Computed values

Formula & Symmetry & Case & Functional & Remark & Result \\
\hline
In$_4$SeS & P$\bar{3}$m1, trigonal & - & HSE06 & - & electronic DOS in a window of about ±0.4 eV centered on the Fermi energy 0.225 states/eV per atom \\
NiPtAuZn & P4/mmm, tetragonal & FM state & AM05 & - & electronic DOS in a window of about ±0.4 eV centered on the Fermi energy 0.958 states/eV per atom; spin polarization near E$_F$ -15.59 %; largest atomic spin magnetic moment 0.223 Bohr magnetons \\
Zr$_2$MnCu & Immm, orthorhombic & - & SG4 & - & electronic DOS in a window of about ±0.4 eV centered on the Fermi energy 0.886 states/eV per atom \\
W3MoGe2Si6 & Pm & +3% uniaxial strain along [010], other dimensions held & rSCAN & - & electronic DOS in a window of about ±0.4 eV centered on the Fermi energy 0.133 states/eV per atom \\
Sc$_2$CoNiZn$_2$ & Pmna, orthorhombic & - & TPSS & - & electronic DOS in a window of about ±0.4 eV centered on the Fermi energy 0.796 states/eV per atom \\
B$_3$Al$_4$As$_6$Bi & Imm2, orthorhombic & - & r²SCAN & - & electronic DOS in a window of about ±0.4 eV centered on the Fermi energy 0.113 states/eV per atom \\
CrPd$_{12}$ & Im$\bar{3}$, cubic & - & PBEsol+SOC & not the ground state & electronic DOS in a window of about ±0.4 eV centered on the Fermi energy 1.442 states/eV per atom; largest atomic spin magnetic moment 1.729 Bohr magnetons; largest absolute orbital contribution to an atom's magnetic moment 0.083 Bohr magnetons \\
Ti$_8$AgPdZn$_2$ & I4/mmm, tetragonal & uniaxial strain ε = -1% along [001] & r²SCAN & - & electronic DOS in a window of about ±0.4 eV centered on the Fermi energy 0.660 states/eV per atom; energy relative to the unstrained structure 0.317 meV per atom; uniaxial normal stress (compression negative) -0.571 GPa \\